DFT results

At the hybrid DFT (HSE06) level, SrMgCr2O8 [P-3m1] shows a calculated band gap Eg of 3.9 eV.
At the hybrid DFT (HSE06) level, Rb2Al2V2O9 [P-1] shows a calculated band gap Eg of 5.2 eV.
According to hybrid DFT (HSE06), LiTl(NO3)2 [C2/c] has a calculated band gap Eg of 4.7 eV.
According to hybrid DFT (HSE06), KLuNiO3 [Cmcm] has a calculated band gap Eg of 3.4 eV.